At the GGA-PBEsol level, a neutral germanium vacancy (4-fold site) in tetragonal calcium copper platinum germanide (Ca2Cu4PtGe3) (space group P-4m2, #115) (30 atoms per supercell, pure elements as reference) (remark: doubtful) shows a formation enthalpy of 1.86 eV.

At the r2SCAN+D3(BJ) level, a neutral Be vacancy in BeAl2Te4 (space group I-4) (35-atom cell, from the pure elements) shows a formation enthalpy of 2.06 eV.